First-principles data

Task: estimate the r2SCAN+U result for BiIn11W12O48 [Cmmm, orthorhombic].
Answer: density 8.37 g/cm³ and energy above competing phases 16 meV/atom

Q: What does r²SCAN give for Mn2Co3Ga [Cmmm, orthorhombic]?
A: The density is 8.36 g/cm³, the energy above competing phases is 45 meV/atom, the cohesive energy is 4.08 eV/atom and the states at Fermi level is 0.43 per eV per atom.

Q: What does LDA give for Sc3Ir4Zn [P4/mmm]?
A: The density is 13.35 g/cm³, the energy above competing phases is 0 meV/atom and the states at Fermi level is 0.26 per eV per atom.

Q: What does r2SCAN+rVV10 give for LiGeSbTe3 [Imm2, orthorhombic]?
A: The density is 5.89 g/cm³, the energy above competing phases is 36 meV/atom, the cohesive energy is 3.00 eV/atom and the states at Fermi level is 0.04 per eV per atom.

Q: What does r²SCAN give for Ac3Ag3Bi4 [I-43d]?
A: The density is 10.12 g/cm³, the energy above competing phases is 24 meV/atom and the cohesive energy is 3.59 eV/atom.

Q: What does r²SCAN give for K3SnO3(NH2) [P-1, triclinic]?
A: The density is 3.09 g/cm³, the energy above competing phases is 44 meV/atom and the cohesive energy is 3.60 eV/atom.

Task: estimate the r2SCAN+U result for Sr2V3O9 [Cc, monoclinic].
Answer: density 4.23 g/cm³ and energy above competing phases -6 meV/atom

Q: What does r²SCAN give for NaPrO2 [I41/amd]?
A: The density is 5.11 g/cm³ and the energy above competing phases is -89 meV/atom.